Computed values

At the r2SCAN+rVV10 shifted to the HSE06 gap level, C14H13N3 in P-1 shows a refractive index n at 35° from [010] (λ = 589 nm) of 1.54, a refractive index at 589 nm in a direction 28° from the a axis of 2.05 and a n (λ = 589 nm, E at 29° to c) of 2.10.